Task: estimate the GGA-PBEsol result for tetragonal CsNa₂TaSe₄ in I-42m.
Answer: density 4.340 g/cm³, mean distance to the nearest neighbour 2.681 Å, lattice constant a 7.556 Å, lattice constant c 9.057 Å and mean distance from Se to its nearest neighbour 2.400 Å

Task: estimate the r²SCAN result for phosphorus at the oxygen position (6-fold site) in A-type Y₂O₃ (substituted fraction x = 1/18).
Answer: net spin moment of the cell 1 μB

Task: estimate the r²SCAN result for a neutral palladium vacancy (site 3 of 3) in tetragonal FePd₃ in I4/mmm (32 atoms/cell).
Answer: mean outward shift of the defect site's first shell of neighbours -0.052 Å and largest shift of a host atom 0.095 Å

Q: What does GGA-PBEsol give for tetragonal SrRuNiSi₂ in I-4m2 (remark: without LO-TO splitting)?
A: The top optical phonon is 401 cm-1.

Q: What does HSE give for rhombohedral Sc₄RhPd₂Ga in R-3m?
A: The density of states within about 0.4 eV of the Fermi level is 0.422 states/eV per atom.

Task: estimate the LDA result for a neutral germanium vacancy (site 7 of 9) in rhombohedral ordered Sn₀.₀₆₂₅Ge₀.₅₆₂₅Si₀.₃₇₅ in R3m (48-atom supercell, elemental reference states) (remark: doubtful: it includes the strain energy of another functional's geometry).
Answer: defect formation energy 2.5 eV

Task: estimate the GGA-PBEsol result for orthorhombic Ir₄Ag₂Rh in Cmcm.
Answer: energy of formation 0.3 eV/atom

As measured, undoped Na2Ga2GeS6 (orthorhombic, Fdd2) has a band gap of 3.29 eV.
Q: What does HSE give for neutral interstitial sodium in orthorhombic Na₂Ga₂GeS₆ in Fdd2 (44 atoms/cell)?
A: The calculated widest gap near the Fermi level is 2.522 eV, the calculated gap between filled and empty levels is 0.965 eV, the net spin moment of the cell is 1 μB and the largest spin moment on one atom is 0.194 μB.

Q: What does rev-vdW-DF2 give for rhombohedral ordered Zr₀.₇₅Ti₀.₂₅Se₂ in R-3m (remark: without LO-TO splitting)?
A: The top optical phonon is 261 cm-1.

Q: What does r2SCAN+rVV10 give for selenium at the iron position in α-BiFeO₃ (substituted fraction x = 1/8)?
A: The substitution energy is 4.7 eV.

Q: What does r²SCAN give for a (010)-oriented surface of orthorhombic ScZrZn₂ in Cmcm (14.0 Å thick film)?
A: The mean distance to the nearest neighbour is 2.840 Å, the distance between the film's outermost nuclei is 11.93 Å and the shortest distance between two atoms is 2.807 Å.

Q: What does GGA-PBEsol give for MoWAu4 in Amm2?
A: The volume is 16 Å³/atom.